Simulation summary

| formula | space group | system | theory | remark | core-level Sr 3d binding-energy shift (relative to Sr on Hf's site at charge -2) [eV] | initial-state part of the Sr 3d shift (relative to Sr on Hf's site at charge -2) [eV] | final-state (screening) part of the Sr 3d shift (relative to Sr on Hf's site at charge -2) [eV] |
|---|---|---|---|---|---|---|---|
| HfZrO₄ (hafnium zirconium oxide) | Pc | Sc_Hf–Sr_Hf complex, polar orthorhombic phase, Hf and Zr in alternate (001) planes, charge -1, atom: Sr with 8 O at 2.34 to 2.92 Å, part of the defect | r²SCAN ΔSCF | such values missed their lab check, which had only other elements | 1.15 | 1.13 | 0.02 |